Simulation summary

Within r2SCAN, Ce₂Co₄GeP₃ [P4̄m2] is found to have a (ρλ)_max (worst transport axis) of 83.3 ×10⁻¹⁶ Ω m² and a current spin polarization of 31 %. Rb₂BeSiO₄ [Fddd] was studied in r2SCAN, where its rubidium electric field gradient (Vzz) equals 4.17 ×10²¹ V/m², its rubidium electric field gradient (EFG) asymmetry parameter equals 0.26, its magnitude of e²qQ/h at the Rb site equals 13.4 MHz, its highest zero-field quadrupole resonance frequency of the Rb nuclei equals 6.80 MHz, its beryllium electric field gradient (Vzz) equals 0.047 ×10²¹ V/m² and its beryllium electric field gradient (EFG) asymmetry parameter equals 0.05. Ti₆NbSb [Amm2] was studied in r2SCAN, where its V/N equals 17.8 Å³/atom. Within r2SCAN, MnFe₄ [Fmmm] is found to have a largest spin magnetic moment in an atom-centered sphere of 3.25 Bohr magnetons. Within r2SCAN+rVV10, Ba₅Bi₂OS [P4/mmm] is found to have a bismuth electric field gradient (Vzz) of 0.182 ×10²¹ V/m², a bismuth electric field gradient (EFG) asymmetry parameter of 0.00, a magnitude of e²qQ/h at the Bi site of 1.86 MHz, a highest zero-field quadrupole resonance frequency of the Bi nuclei of 0.310 MHz, an oxygen electric field gradient (Vzz) of 5.55 ×10²¹ V/m² and an oxygen electric field gradient (EFG) asymmetry parameter of 0.00. Within HSE06, Rb₃Bi₂PuS₆ [C2/m] is found to have a computed Eg of 2.66 eV. K₄Na₂Pd(HIO₆)₂·8H₂O [P1̄] was studied in HSE06, where its computed Eg equals 3.87 eV. Tl₂CuAuCl₆ [I4/mmm] was studied in r2SCAN shifted to the HSE06 gap + SOC, where its index of refraction at 589 nm for light polarized perpendicular to the c-axis equals 0.81 and its c-axis refractive index at 589 nm equals 2.62. Within r2SCAN+rVV10, CdGa4Bi4S [R3m] is found to have an average Bader charge of Cd of 0.74 e, an average Bader charge of Ga of 0.34 e, an average Bader charge of Bi of -0.29 e and an average Bader charge of S of -0.94 e. Within r2SCAN, SrMg₄Cu₂ [P4₂/mnm] is found to have a color coordinate L* of 91, an a* of -3, a b* of 3 and a CIELAB chroma of 4. Within r2SCAN, Mg₅Ag₁₂Al₂ [C2/m] is found to have a (ρλ)_max (worst transport axis) of 17.9 ×10⁻¹⁶ Ω m². ZrPd₆Al₅ [Cmmm] was studied in r2SCAN, where its unscreened free-carrier plasma energy ħω_p equals 4.40 eV, its smallest principal Drude plasma energy ħω_p equals 3.15 eV, its energy of the lowest plasmon mode equals 16.67 eV, its −Re(ε)/Im(ε) at a wavelength of 633 nm equals 0.25, its opaque-surface solar absorptance α_sol equals 39 % and its visible transmittance T_vis at a film thickness of 10 nm equals 27 %. GdMnTeO6 [C2/c] was studied in r2SCAN+U, where its average QTAIM atomic volume of Gd equals 15.1 Å³, its average QTAIM atomic volume of Mn equals 7.9 Å³, its average QTAIM atomic volume of Te equals 8.4 Å³ and its average QTAIM atomic volume of O equals 13.9 Å³. CaAu₂Zn₂In [P3̄m1] was studied in r2SCAN, where its Au 5d orbital occupancy per atom equals 9.7, its mean energy of the filled gold 5d states measured from the Fermi level equals -5.02 eV, its Zn 3d orbital occupancy per atom equals 10, its mean energy of the filled zinc 3d states measured from the Fermi level equals -7.70 eV, its In 5s orbital occupancy per atom equals 1.6 and its mean energy of the filled indium 5s states measured from the Fermi level equals -5.79 eV. Within r2SCAN, NbFeB [P-62m] is found to have a Nb 4d orbital occupancy per atom of 4.2, a mean energy of the filled niobium 4d states measured from the Fermi level of -3.06 eV, a Fe 3d orbital occupancy per atom of 6.7, a mean energy of the filled iron 3d states measured from the Fermi level of -2.43 eV, a B 2p orbital occupancy per atom of 2.7 and a mean energy of the filled boron 2p states measured from the Fermi level of -3.52 eV. TiRuF₆ [R3̄] was studied in r2SCAN+U, where its bulk modulus equals 23 GPa.